Simulation summary

We ran PBEsol+U on Sr3ZnO4 (space group Pm-3m, no. 221) and found that its volume per atom is 15.3 Å³ per atom.
We ran LDA (VWN) on C6H3Cl3 (space group C2/c, no. 15) (remark: doubtful) and found that its CBM effective mass is 4.38 m₀.
We ran MACE-MPA-0 (machine-learned potential) on PdCu4Sn (space group F-43m, no. 216) and found that its bulk modulus B is 107 GPa.
We ran MACE-MPA-0 (machine-learned potential) on Cu4AuIn (space group C2/m) and found that its Voigt–Reuss–Hill shear modulus is 32.87 GPa, its Young's modulus E in the Hill approximation is 89.98 GPa, its polycrystalline Poisson's ratio ν (Hill average) is 0.369, its polycrystalline longitudinal sound velocity is 3.842 km/s, its aggregate shear-wave velocity VS is 1.752 km/s and its elastic-constant Debye temperature TD is 240.4 K.
We ran MACE-MPA-0 (machine-learned potential) on Sr2LuSbO6 (space group C2/m, no. 12) and found that its Voigt–Reuss–Hill shear modulus is 75.82 GPa, its Young's modulus E in the Hill approximation is 192.1 GPa, its polycrystalline Poisson's ratio ν (Hill average) is 0.267, its polycrystalline longitudinal sound velocity is 5.954 km/s, its aggregate shear-wave velocity VS is 3.359 km/s and its elastic-constant Debye temperature TD is 461.2 K.
When ZrNbSn2Se8 (space group Pm, no. 6) is calculated with r2SCAN+D3(BJ), the heat of formation is -0.79 eV/atom.
When Hf5C4O (space group Immm) is calculated with DFT-HSE06, the density of states within about 0.2 eV of the Fermi energy is 0.142 states/eV per atom.
When YWF6 (space group Fm-3m, no. 225) (+0.5% biaxial strain in the (001) plane) is calculated with CHGNet 0.3.0 (machine-learned potential), the energy relative to the unstrained structure is 0.760 meV atom⁻¹ and the mean biaxial stress (tension positive) is 1.170 GPa.
When InAlPSb (space group P3m1, no. 156) is calculated with SCAN+rVV10, the density of states within about 0.2 eV of the Fermi energy is 0.038 states/eV per atom.
We ran DFT-r2SCAN on HfFeAs (space group P-62m, no. 189) (remark: not the ground state; doubtful) and found that its Voigt–Reuss–Hill shear modulus is 88.28 GPa, its Young's modulus E in the Hill approximation is 225.2 GPa, its elastic stiffness c11 is 256.5 GPa, its elastic stiffness c12 is 100.4 GPa, its elastic stiffness c13 is 131.3 GPa and its elastic stiffness c33 is 267.5 GPa.
When La2LuNi9 (space group R-3m) is calculated with DFT-PBEsol, the heat of formation is -0.35 eV/atom.
When HfS2 (space group Pnma, no. 62) is calculated with DFT-PBEsol, the volume per atom is 17.2 Å³ per atom.